Calculated properties

| Crystal | Symmetry | Functional | Remark | Result |
|---|---|---|---|---|
| Al$_{4}$B$_{6}$O$_{15}$ | No. 146 | G0W0 with the Bethe-Salpeter equation (from r²SCAN) | estimated for the indirect exciton, with the direct one at 8.09 eV | computed G0W0+BSE optical gap 7.86 eV |
| AgZnInTe$_{3}$ | No. 21 | G0W0 with the Wannier-Mott model (from r²SCAN) | with the binding by the Wannier-Mott model | computed G0W0+BSE optical gap 1.04 eV; G0W0-BSE energy of the first direct exciton 1.04 eV |
| RbBr$_{4}$ | No. 1 | G0W0 with the Bethe-Salpeter equation (from r²SCAN) | - | computed G0W0+BSE optical gap 2.58 eV; G0W0-BSE energy of the first direct exciton 2.61 eV; computed electron–hole binding energy counted in the optical gap E$_{opt}$ 1.16 eV |
| Li$_{4}$SnSe$_{4}$ | No. 62 | G0W0 with the Bethe-Salpeter equation (from r²SCAN) | - | computed G0W0+BSE optical gap 3.02 eV; G0W0-BSE energy of the first direct exciton 3.07 eV; computed electron–hole binding energy counted in the optical gap E$_{opt}$ 0.31 eV |
| Li2Ta4O11 | R-3c | G0W0 with the Bethe-Salpeter equation (from r²SCAN) | estimated for the indirect exciton, with the direct one at 4.91 eV | computed G0W0+BSE optical gap 4.76 eV |
| ordered Rb$_{0.5}$Li$_{0.5}$PO$_{3}$ | No. 43 | G0W0 with the Bethe-Salpeter equation (from r²SCAN) | - | computed G0W0+BSE optical gap 7.83 eV; G0W0-BSE energy of the first direct exciton 7.83 eV; computed electron–hole binding energy counted in the optical gap E$_{opt}$ 1.27 eV |
| RbGeICl$_{2}$ | No. 8 | G0W0 with the Wannier-Mott model (from r²SCAN) | with the binding by the Wannier-Mott model | computed G0W0+BSE optical gap 1.96 eV; G0W0-BSE energy of the first direct exciton 1.96 eV |
| T2-MgAl$_{2}$C$_{2}$ | No. 164 | G0W0 with the Wannier-Mott model (from r²SCAN) | estimated for the indirect exciton, with the direct one at 4.03 eV, and with the binding by the Wannier-Mott model | computed G0W0+BSE optical gap 2.72 eV |